| compound | case | theory | surface energy [J/m2] |
|---|---|---|---|
| khatyrkite (Al₂Cu) | (101) facet, 3.8 Å slab | PET-OMAD-S (machine-learned potential) | 1.28 |